DFT results

PBE run on Li2AgGe(10-11) surface in R-3m, 7.7 Å thick layer finished: E_surf = 0.9 J m-2
rev-vdW-DF2 run on Ga2SeS in C2/m, sheet, 1 layer finished: electron affinity χ = 4.1 eV